compound	space group	theory	band gap pressure coefficient [meV/GPa]	calculated band gap volume deformation potential [eV]	calculated rate of change of the minimum vertical gap with the natural logarithm of volume [eV]	bulk modulus under hydrostatic loading [GPa]
AgInZrTe3	P21/m	r2SCAN+rVV10	-57.9	1.84	1.52	31.7